Simulation summary

With DFT-PBE, we obtain for the (0 0 1) face of karrooite (magnesium dititanate) (Cmcm) (5.1 Å slab) an ionization energy of 6.03 eV.